Calculated properties

HSE06 run on gallium nitride (GaN), N-Fe pair (N(i)–Fe(Ga)), charge +2, spin 2, about C1 symmetry, nucleus: Ga with 4 N at 1.93 to 1.96 Å, 3.2 Å from the atom with the most spin, mean of 2 alike (remark: may be spin-contaminated) finished: quadrupole coupling eQVzz/h of ⁶⁹Ga = -7.59 MHz, field-gradient asymmetry η = 0.35, net spin on the atom (in its Voronoi cell) = 0.010 electrons, net s spin on the atom (in its PAW sphere) = 0.002 electrons, net p spin on the atom (in its PAW sphere) = 0.005 electrons, net d spin on the atom (in its PAW sphere) = 0.004 electrons